Simulation summary

PBEsol on rescaled r2SCAN geometries run on TiSi2 (Fddd), free-standing 1.24 nm thick (010) film, with a the shortest axis and c the longest, 18 atomic layers, both faces Si-terminated and cut 0.72 Å above the next Ti layer, with 4.9 O atoms/nm² adsorbed in an ordered layer on the top face, 300 K, current along [100] (remark: not checked against measurements) finished: ballistic-limit G/W (chemical potential shift Δμ = -0.2 eV) = 8.45 G₀/nm, ballistic-limit G/W (chemical potential shift Δμ = -0.1 eV) = 8.90 G₀/nm, ballistic-limit G/W (chemical potential shift Δμ = +0.1 eV) = 7.80 G₀/nm, ballistic-limit G/W (chemical potential shift Δμ = +0.2 eV) = 6.86 G₀/nm
HSE06 hybrid DFT run on wurtzite BeO (P63mc), B on Be's site, net spin 0 μB at charge +1 and 1 μB at charge 0 (remark: one charge is never the lowest (negative U); one vibration describes it poorly; from an extrapolated curve; such values missed their lab check) finished: SHR in charge state 0, from the geometry of charge state +1 = 46
RPBE//r2SCAN+rVV10 run on clean aluminum (111) surface, reaction Si2H6 → SiH3* + SiH3* (dissociative adsorption), 1.10 nm² supercell (remark: r2SCAN+rVV10 missed its lab check on barriers; a lower path may exist) finished: barrier height referenced to the adsorbed state = 1.27 eV, transition-state energy relative to the separated reactants = 1.41 eV, ΔE‡_overall, largest rise from any state to a subsequent one = 1.41 eV
RPBE run on threefold-coordinated Si atom bonded to two Si and one O, close to the HfO2/Si(001) interface, 0.4 Å into the Si from interface 1, the upper (001) face of Si against HfO2, total charge 0, reaction: Si-H → bare Si + H in a nearby bond (remark: one path at one site in one model; the products have a lower arrangement; the same calculation in HSE06 missed its lab check) finished: barrier height for the reverse reaction = 0.07 eV, energy of reaction (final minus initial state) = 2.50 eV
r2SCAN meta-GGA run on amorphous ternary oxide containing indium and gallium in a mole ratio of 3 to 1, Ga atom (bonded to 4 O; 3.61 Å from the defect) at an O vacancy (charge 0; the missing O was bonded to 3 In; nearest metals In at 1.6 Å, In at 1.8 Å, In at 2.3 Å, Ga at 3.6 Å and In at 3.8 Å) (remark: not checked against measurements; a learned potential made the glass; with the core hole its sign may differ) finished: initial-state contribution to the Ga 1s binding energy shift from the average over Ga atoms in the defect-free film = -0.27 eV, initial-state Ga 1s core-level shift (CLS) from the same atom's binding energy in the pristine structure = 0.04 eV
HSE06 hybrid DFT run on interstitial H near the SiO2/Si0.75Ge0.25(110) interface, with the Si0.75Ge0.25 strained to Si, 9.4 Å into the Si0.75Ge0.25 from interface 2, bonded to 1 Ge + 1 Si at charge +1, bonded to 1 Si at charge -1, Fermi level at the VBM of Si0.75Ge0.25, against H2 molecules (remark: one site in one model; its depth differs with its charge; not checked against measurements) finished: formation energy (q = -1) = 2.13 eV
TASK run on Ga substituting for As near the pseudomorphic In0.5Ga0.5As/InP(001) interface, z = 6.7 Å into In0.5Ga0.5As, with z = 0 at interface 1, site surrounded by 2 Ga and 2 In nearest neighbours (remark: one site in one model; the same calculation in HSE06 missed its lab check) finished: 0/-1 trap level above the In0.5Ga0.5As valence band edge = 0.34 eV, -1/-2 trap level above the In0.5Ga0.5As valence band edge = 0.74 eV
PBEsol on rescaled r2SCAN geometries run on Ta (P4_2/mnm, No. 136), C_i migration (remark: the same calculation in r2SCAN missed its lab check on diffusivities) finished: activation barrier for 3D migration neglecting zero-point vibrational energy = 1.06 eV, 3D diffusion barrier with r2SCAN zero-point correction = 1.04 eV
PBE0-D3(BJ)//ωB97X-D3(BJ) run on gas-phase oxidative addition Ru(chd)(CO)2 + GeH4 → RuH(GeH3)(chd)(CO)2, chd: 1,3-cyclohexadiene (remark: the same calculation in ωB97M-V missed its lab check on transition metals' reaction enthalpies; a species has a lower, rearranged form) finished: enthalpy change of the reaction at 298 K = -108.6 kJ/mol
detailed balance with unit sticking on rev-vdW-DF2 run on SiH2Br2 adsorbed on Mo/Si-terminated tetragonal MoSi2(110) (remark: this method missed its lab check on binding energies; some starts fell apart, so it may be short-lived) finished: log10 of the thermal desorption rate constant k_des in s⁻¹ at 200 °C = -6.1, log10 of the thermal desorption rate constant k_des in s⁻¹ at 300 °C = -2.2, log10 of the thermal desorption rate constant k_des in s⁻¹ at 400 °C = 0.5
PBEsol ΔSCF on r2SCAN+rVV10 geometries run on pristine rhodium (111) substrate, surface Rh atom (bonded to H and 9 Rh; level with the adsorbate-free surface's top heavy atom; one of 2 alike) beside the adsorbed product of the step NH2* → NH* + H* (earlier: NH2 is adsorbed alone), adsorbed at a surface density of 1.01 × 10¹⁴ per cm² (remark: the product may have lower forms) finished: EB(Rh 3d5/2) (EF = 0, calibrated to one experimental line) = 306.82 eV, Rh 3d5/2 core-level shift with respect to the substrate line = -0.40 eV
PBEsol on r2SCAN geometries run on TaTiN2 (I4_1/amd, No. 141), Fe dopant on a Ti site, ordered phase of the alloy (remark: not checked against measurements) finished: defect formation energy of dissolved Fe, chemical potentials fixed by bulk Fe and bulk Ti = 3.81 eV